Computed values

Calculations on Mo2PtCo in Pmm2 with HSE06 hybrid DFT (remark: without LO-TO splitting) yield a highest zone-center phonon frequency of 253 cm-1.

Calculations on hexagonal gallium(III) phosphide with DFT (PBEsol) yield a lowest optical phonon at the zone centre (negative if imaginary) of 73.33 cm⁻¹.

With r2SCAN meta-GGA, we obtain for OsGa3 in P42/mnm (+1.2% biaxial strain in the (001) plane) a volume of 18.0 Å³/atom.

With DFT (PBEsol), we obtain for Ti₃NbGa₂N₂ in No. 156 a bulk modulus of 177 GPa.